tungsten aluminum boride MAB phase
functional: r²SCAN+rVV10, with independent particles
film's extinction coefficient k at 193 nm: 2.83
film's refractive index n at 193 nm: 2.22
thickness for an optical density of 3 at 193 nm: 36 nm

Cu$_{3}$Hg$_{2}$Ga$_{3}$Ge$_{4}$Te$_{16}$ (P2)
functional: HSE06
calculated least direct gap: 0.73 eV
density: 6.04 g/cm³
energy above competing phases: 14 meV/atom

In4As3Se (I-42m)
functional: r²SCAN+rVV10
energy of formation: -0.33 eV/atom

NiCo$_{2}$(AsO$_{4}$)$_{2}$ (Cmce)
functional: r²SCAN+U
bulk modulus: 143 GPa